DFT results

## CoIr3Sb4TeSe3 in R3
HSE results
heat of formation: -0.5 eV atom⁻¹

## trigonal WCrSi2C4 in P3m1
r²SCAN results
heat of formation: 0.1 eV atom⁻¹

## SrPtAl2 in R-3m
r²SCAN+SOC results
remark: doubtful: it includes the strain energy of another functional's geometry
heat of formation: -0.8 eV atom⁻¹

## trigonal potassium aluminium molybdate (KAlMo2O8) in P-3m1
GGA-PBEsol results
heat of formation: -2.3 eV atom⁻¹